Calculated properties

Task: estimate the TASK on r2SCAN geometries result for BP:Se (F-43m, N_Se = 6.7×10²⁰ cm⁻³, 1.56% of P sites) (periodic array of neutral dopants, at the undoped r2SCAN lattice, no spin-orbit coupling) (remark: not checked against measurements).
Answer: free-electron density normalized to the dopant density (n/N_dop) 1